Computed values

Calculations on a Zn atom (neighbours O at 1.97, 1.99, 2.02, 2.23 and 2.33 Å; nearest metal Zn at 2.78 Å; 3.89 Å from the defect) at interstitial H (charge +1; as a hydroxyl; nearest metals Ga at 2.3 Å, Ga at 2.4 Å, Zn at 2.6 Å, Zn at 2.6 Å and Ga at 2.9 Å) in amorphous InGaZnO4 with r2SCAN meta-GGA (remark: not checked against measurements; a learned potential made the glass; without the cell's charged background, about 0.2 eV higher per unit of positive charge; with the core hole its sign may differ) yield an initial-state Zn 1s core-level shift (CLS) from the mean Zn binding energy in the defect-free film of 0.08 eV and an initial-state ΔBE(Zn 1s) vs. the same atom without the defect of 0.60 eV.